Crystal & Symmetry & System & Method & Remark & Result \\
\hline
aluminum-doped silicon (Fd-3m) with a substitutional dopant concentration of 3.9×10²⁰ cm⁻³ (0.781 at.%) & - & neutral dopants on a regular lattice, r2SCAN cell of the dopant-free crystal, SOC off & LAK on r2SCAN geometries & the same calculation in HSE06 missed its lab check & optical effective mass of the holes 0.384 m_e; unscreened plasma energy 1.18 eV \\
interstitial H in amorphous In2O3 & - & mean over sites, Fermi level at the conduction band minimum, against ½H2 & DD-PBE0 & a learned potential made the glass; not checked against measurements; some of its traps are shallow in r2SCAN, and may ionise in a larger cell & formation energy (charge -1) 0.56 eV \\
alpha-quartz silicon(IV) oxide & P3221, #154 & substitutional iron on the silicon site, μ_tot(q = 0) = 4 μB, μ_tot(q = -1) = 5 μB, q = -1 in a metastable atomic configuration & HISS & such values missed their lab check & emission width at 0 K (electron capture at charge 0) 0.68 eV; emission width at 0 K (hole capture at charge -1) 0.59 eV \\
amorphous In-Ga-Zn oxide (In:Ga:Zn = 1:1:4) & - & O atom (bonded to 1 In, 1 Ga and 1 Zn; to 1 In, 1 Ga and 2 Zn without the defect; 2.32 Å from the defect) at an O vacancy (charge +2; the missing O was bonded to 2 Ga and 1 Zn; nearest metals Zn at 2.6 Å, Ga at 3.0 Å, Zn at 3.1 Å, Ga at 3.1 Å and In at 3.1 Å) & HSE06 on r2SCAN geometries & such values missed their lab check; a learned potential made the glass; includes a lasting rearrangement of the glass & quadrupole coupling C_Q of ¹⁷O 4.69 MHz \\
gaseous RhF5I & - & - & PW6B95-D3(BJ)//ωB97X-D3(BJ) & spin-contaminated; a ground state's spin is unsure & energy of the quartet relative to the doublet -0.7 kJ/mol \\
the Σ5 (430)/(100)[001] asymmetric tilt grain boundary in fcc Al & - & - & PBEsol + Landauer transport & the same calculation in r2SCAN missed its lab check & specific resistance 0.374 fΩ m²; mean electron reflection probability (incident from the (430) grain) 34.4 %; mean electron reflection probability (incident from the (100) grain) 37.5 %; Landauer conductance per area 0.9600 ×10¹⁵ S/m² \\
moly disilicide & I4/mmm, #139 & substitutional tin on the silicon site & RPBE & not checked against measurements & formation energy relative to that of Sn's most stable site (extreme Mo-rich limit, where a native defect costs no energy) 0.00 eV; formation energy relative to that of Sn's most stable site (extreme Si-rich limit, where a native defect costs no energy) 0.83 eV; formation energy relative to that of Sn's most stable site (chemical potentials midway between their two extremes) 0.00 eV \\
InGaZnO4 (amorphous, quench rate = 3 K/ps) & - & O atom (bonded to 3 In and 1 Ga at 1.97 to 2.31 Å), undefected host, quenched structure no. 2 & LAK on r2SCAN geometries & such values missed their lab check; a learned potential made the glass & quadrupole coupling C_Q of ¹⁷O -2.16 MHz \\
gas-phase dissociation MoO2Cl(NMe2) → MoO2(NMe2) + Cl & - & - & r2SCAN-D4//ωB97X-D3(BJ) & not checked against measurements & bond dissociation energy at 0 K 4.48 eV \\
the aqueous cleavage of the Si-N bond of Si(NH2)3-NH2 (a cluster model of silicon nitride) by water (helped by H2SO4) & - & 3 further explicit waters, etchant at 1 mol/L, its parts already together, associative path & ωB97M-V/SMD//B3LYP-D4 & this method missed its lab check & Gibbs energy of the fourth transition state relative to the separated reactants (Si-N breaks, 25 °C) -76.1 kJ/mol; Gibbs energy of the product complex relative to the separated reactants (25 °C) -180.8 kJ/mol \\
Si0.5Ge0.5(100)-(2×1), with one H on each dimer atom & - & Hf atom (in Cl3Hf; bonded to 3 Cl, and to Si of the surface) of the adsorbed product of the step Si-H* + HfCl4 → Si-HfCl3* + HCl, coverage 0.82 per nm² & PBEsol ΔSCF on r2SCAN+rVV10 geometries & not checked against measurements; one random arrangement of the alloy; the product may have lower forms; less sure, as electrons probably drifted into a level that the hole pulls down; less sure for a transition metal in a compound & core-level Hf 4f7/2 binding-energy shift (relative to Hf bonded to 4 Cl in gaseous HfCl4) -2.73 eV \\
rock-salt magnesium monoxide & - & interstitial arsenic, charge state +3 & hybrid DFT (HSE06) & - & distance from As to O (the 3 nearest O) 1.78 Å; stretching force constant between As and O (the 3 nearest O) 18.9 eV/Å²; distance from As to Mg (the nearest Mg) 2.21 Å; stretching force constant between As and Mg (the nearest Mg) 17.6 eV/Å² \\